- Si/Ti-terminated TiSi(210) with C in a subsurface interstitial position, axes b < c < a, 1.0 C atoms/nm², most stable site up to 2.15 Å deep: rev-vdW-DF2 (remark: a host atom moved far off its site) height of C above the clean surface's top atoms -1.36 Å, distance from C to the nearest Si 1.94 Å, distance from C to the nearest Ti 2.13 Å, Bader charge of C -2.04 e
- subsurface carbon occupying an interstitial position in Al-terminated NiAl(100), 1.5 C atoms/nm², most stable site up to 2.15 Å deep: rev-vdW-DF2 (remark: a host atom moved far off its site; metastable, as a structure with a displaced host atom lies lower) height of C above the clean surface's top atoms -0.78 Å, distance from C to the nearest Ni 1.98 Å, distance from C to the nearest Al 2.01 Å, Bader charge of C -1.55 e